FeCl2 (space group No. 12), under biaxial strain of +3% in the (001) plane, other dimensions fixed | DFT (PBEsol) (remark: not the ground state; doubtful) | density of states within about 0.4 eV of the Fermi level 1.022 states/eV per atom
FeCo3S8 (space group No. 148), biaxially strained by -1% in the (0001) plane | DFT-LDA | density of states within about 0.4 eV of the Fermi level 0.573 states/eV per atom | spin polarisation near the Fermi level 27.28 % | largest spin moment on one atom 0.652 μB
CoNiSi2 (space group No. 123), biaxially strained by -2.4% in the (100) plane | DFT (PBEsol) (remark: without LO-TO splitting) | highest zone-center phonon frequency 406 cm-1
PbVSe3 (space group No. 221) | DFT (PBEsol) (remark: not the ground state) | volume 22.9 Å³/atom